Computed values

At the HSEsol level, LiVO₃ (R3c) shows a net moment of 0.00 μB/atom.

According to r²SCAN, NaC6 (P-6m2) has a density of 2.07 g/cm³, an energy above competing phases of 45 meV/atom, a cohesive energy of 6.64 eV/atom and a states at Fermi level of 0.29 per eV per atom.